Computed values

At the PBEsol level, SeO2 (Pmc21) (at 4 GPa) shows a calculated band gap of 3.83 eV.
According to optB86b-vdW, CrPt₅ (P4/mmm) (remark: doubtful: it includes the strain energy of another functional's geometry) has a formation energy of -0.11 eV/atom.
At the r2SCAN level, Cr₅NiS₈ (P2/m) shows a lattice constant a of 6.058 Å, a lattice constant b of 3.460 Å, a lattice constant c of 11.19 Å, a density of 4.073 g/cm³, a mean distance to the nearest neighbour of 2.397 Å and a β of the conventional cell of 91.24 °.
At the r2SCAN level, TaPd₇ (Fm3̄m) shows a volume of 15.1 Å³/atom.